Calculated properties

Formula & Symmetry & Case & Method & Remark & Work function Φ [eV] \\
\hline
HfAu2Zn & - & (110) film, about 9 Å thick, with Zr for the outermost Hf & r2SCAN meta-GGA & - & 4.48 \\
(100) orthorhombic BaCaSi surface & Pnma & film thickness 12.7 Å & DFT (PBEsol) & - & 3.61 \\
(110) cubic Sc2PdAg surface & Fm-3m & film thickness 7.0 Å & HSE06 hybrid DFT & - & 3.49 \\
(101) tetragonal ordered Ti2Ge0.5Si0.5 surface & P4/mcc & film thickness 5.8 Å & DFT (PBEsol) & - & 3.68 \\
(100) orthorhombic Ba3Al2Ge2 surface & Immm & film thickness 10.8 Å & r2SCAN meta-GGA & - & 2.92 \\
(010) orthorhombic ZrCuGa surface & Pnma & film thickness 4.1 Å & GAM & - & 4.17 \\
(0001) rhombohedral AgCu8 surface & R-3 & film thickness 12.5 Å & BLYP & - & 4.29 \\
Mg2Y3Au3In & Amm2 & (010) surface, 19.5 Å film & DFT (PBEsol) & - & 3.53 \\
(101) tetragonal V5Cr4Zn surface & P4/mmm & film thickness 8.6 Å & HSE12s & - & 3.69 \\
MgY2Se3 & - & slab cut parallel to the (001) plane, around 9 Å in thickness, indices relative to the ordered structure's axes, outermost Y exchanged for Lu & SG4 & - & 2.33 \\
YB2C & Pbam & (010) surface, 13.6 Å film & DFT (PBEsol) & - & 3.35 \\
(010) orthorhombic MgPd6Zn5 surface & Cmmm & film thickness 12.3 Å & r2SCAN meta-GGA & - & 4.40 \\
(001) tetragonal Ir2Rh surface & I41/amd & film thickness 5.7 Å & r2SCAN meta-GGA & - & 5.19 \\
Rh4Pt5 & - & slab cut parallel to the (110) plane, slab thickness ca. 12 Å, Miller indices {100} in the underlying cubic lattice, Ir substitution at the outermost Pt positions & MS1 & - & 5.52 \\
(100) layered perovskite Sr2RuO4 surface & I4/mmm & film thickness 9.6 Å & r2SCAN meta-GGA & - & 3.22 \\
(11-20) hexagonal Zr4AsN2S surface & P-6m2 & film thickness 5.1 Å & r2SCAN meta-GGA & - & 3.45 \\
(11-20) trigonal La2Pt3NiIn2 surface & P3m1 & film thickness 11.4 Å & optB88-vdW & - & 3.30 \\
(100) monoclinic PtNi6Zn2 surface & C2/m & film thickness 11.3 Å & r2SCAN meta-GGA & - & 4.30 \\
(11-20) rhombohedral AlNbC2 surface & R-3m & film thickness 9.3 Å & DFT-LDA & - & 4.65 \\
VRh3 & P63/mmc & (0001) surface, 8.5 Å film & HSE06 hybrid DFT & - & 5.11 \\
(110) tetragonal Ca3Y surface & P4/nmm & film thickness 8.0 Å & r2SCAN+SOC & - & 2.76 \\
TiCr2 & - & (10-10) film, about 8 Å thick, with Mo for the outermost Cr & optPBE-vdW & - & 4.22 \\
Cu7Zn2 & - & slab cut parallel to the (10-10) plane, ~12 Å thick, outermost Cu replaced by Ni & rev-vdW-DF2 & - & 4.96 \\
(100) tetragonal YTe2 surface & P4/nmm & film thickness 11.0 Å & r2SCAN meta-GGA & - & 5.53 \\
(100) tetragonal BaPd2InGe surface & P4/nmm & film thickness 4.5 Å & HSE06 hybrid DFT & - & 3.05 \\
SrIrIn2 & - & slab cut parallel to the (001) plane, ~8 Å thick, outermost In replaced by Al & DFT-LDA & doubtful & 3.67 \\
Fe5Rh & - & slab cut parallel to the (100) plane, ~13 Å thick, outermost Fe replaced by Ni & r2SCAN meta-GGA & - & 4.42 \\
(100) monoclinic InSn3Bi surface & P21/m & film thickness 7.7 Å & mBEEF & - & 3.94 \\
Cu2Al & I41/amd & (001) surface, 5.6 Å film & r2SCAN meta-GGA & - & 4.41 \\
NbAu4 & I4/m & (110) surface, 4.5 Å film & r2SCAN meta-GGA & - & 4.88 \\
(010) orthorhombic Au4InSn2 surface & Pbam & film thickness 5.2 Å & r2SCAN+SOC & - & 4.29 \\
(10-10) hexagonal RhPdAs surface & P-62m & film thickness 16.7 Å & DFT (PBEsol) & - & 4.76 \\